{"compound": "N2 adsorbed on bare hexagonal La2O3(0001)", "system": "coverage 0.83 per nm², intact", "method": "r²SCAN+rVV10", "shortest bond from adsorbate N to surface La [Å]": 2.94, "largest Δd(N-N) on adsorption [Å]": 0.000}